Simulation summary

Crystal & Space group & Theory & Result \\
\hline
triclinic C14H12N2O & P-1 & r2SCAN+rVV10 & electron band mass 6.10 mₑ \\
Cs3Rb2KF6 & C2/m & r2SCAN & hole effective mass along [10−1] 3.1 mₑ; hole effective mass along the b axis 7.2 mₑ; hole effective mass along [101] 8.2 mₑ \\